Relaxed structures from a DFT study of the reaction Si2H6* → 2 SiH3* on Si-terminated tetragonal WSi2(112) precovered with 4.0 N(CH3)2 per nm²

They can include metastable forms and reference structures, such as a clean host or a free molecule. Learned potentials proposed many of the starting structures, and made any amorphous part.

A slab (C10H30N5Si60W24), relaxed in rev-vdW-DF2 with the first 48 atoms held:
129
Lattice="12.8777 0 0 -3.2607 9.6582 0 0 0 30" pbc="T T F"
Si 3.079 3.092 6
Si 9.518 3.092 6
Si -0.154 6.311 6
Si 6.285 6.311 6
Si 3.051 9.531 6
Si 9.49 9.531 6
Si 5.51 2.3 6.67
Si 11.949 2.3 6.67
Si 2.276 5.519 6.67
Si 8.715 5.519 6.67
Si -0.957 8.739 6.67
Si 5.482 8.739 6.67
W 1.479 1.485 7.321
W 7.918 1.485 7.321
W 4.685 4.705 7.321
W 11.124 4.705 7.321
W 1.451 7.924 7.321
W 7.89 7.924 7.321
Si 3.887 0.671 7.973
Si 10.326 0.671 7.973
Si 0.654 3.89 7.973
Si 7.093 3.89 7.973
Si 3.86 7.109 7.973
Si 10.299 7.109 7.973
Si 3.085 3.098 8.643
Si 9.524 3.098 8.643
Si -0.148 6.317 8.643
Si 6.29 6.317 8.643
Si 3.057 9.537 8.643
Si 9.496 9.537 8.643
W 5.493 2.283 9.294
W 11.932 2.283 9.294
W 2.26 5.503 9.294
W 8.699 5.503 9.294
W -0.973 8.722 9.294
W 5.465 8.722 9.294
Si 1.462 1.468 9.946
Si 7.901 1.468 9.946
Si 4.668 4.688 9.946
Si 11.107 4.688 9.946
Si 1.435 7.907 9.946
Si 7.874 7.907 9.946
Si 3.893 0.676 10.616
Si 10.332 0.676 10.616
Si 0.66 3.896 10.616
Si 7.099 3.896 10.616
Si 3.866 7.115 10.616
Si 10.304 7.115 10.616
W 3.083 3.096 11.262
W 9.513 3.098 11.253
W -0.151 6.32 11.268
W 6.293 6.308 11.267
W 3.055 9.541 11.257
W 9.493 9.534 11.251
Si 5.508 2.305 11.868
Si 11.952 2.305 11.878
Si 2.279 5.513 11.89
Si 8.72 5.518 11.885
Si -0.959 8.737 11.881
Si 5.491 8.731 11.888
Si 7.902 1.477 12.737
Si 1.443 1.461 12.79
Si 4.648 4.701 12.779
Si 11.078 4.674 12.804
Si 1.421 7.912 12.768
Si 7.856 7.905 12.796
W 10.352 0.7 13.143
W 0.659 3.906 13.146
W 3.875 7.132 13.135
W 3.913 0.695 13.165
W 7.121 3.915 13.174
W 10.321 7.137 13.162
Si 3.013 9.503 13.844
Si 2.989 3.105 13.878
Si 9.473 3.063 13.863
Si -0.223 6.282 13.872
Si 6.223 6.317 13.883
Si 9.418 9.512 13.851
Si 5.438 2.438 14.322
Si 11.933 2.433 14.511
Si 8.696 5.674 14.517
Si 2.131 5.817 14.512
Si -1.039 8.946 14.514
Si 5.373 9.011 14.505
N 11.945 2.363 16.246
H 4.213 5.036 16.168
N 8.749 5.452 16.25
H 4.094 0.306 16.334
N 2.249 5.791 16.258
H 10.784 5.995 16.332
H 7.342 8.245 16.333
N 5.351 8.938 16.257
N -1.062 9.056 16.252
H 10.188 1.207 16.42
H 0.8 3.546 16.379
H 6.779 4.732 16.466
H 9.908 8.19 16.503
H 6.678 0.048 16.593
H 0.361 6.65 16.632
C 3.402 5.185 16.899
C 10.05 5.409 16.905
C 6.407 8.179 16.909
C 3.236 0.099 16.99
C 10.977 1.642 17.049
C 0.12 2.976 17.03
H 8.035 3.593 17.012
H 10.428 4.371 16.969
C 7.756 4.668 16.964
H 6.147 7.104 17.002
H 3.599 7.986 17.036
C 4.113 8.967 17.018
C -2.194 8.702 17.09
C 1.24 6.273 17.18
H 3.151 4.198 17.341
H 2.867 1.065 17.39
H -2.641 9.605 17.546
H 11.46 0.823 17.615
H 0.713 2.214 17.575
H 3.791 5.828 17.711
H 10.501 2.316 17.788
H -0.307 3.662 17.787
H 1.634 7.107 17.793
H 0.323 9.149 17.846
H 0.905 5.482 17.876
H 9.983 5.819 17.929
H -1.881 8.034 17.914
H 6.595 8.573 17.925
H 7.652 5.04 18
H 4.325 9.269 18.059
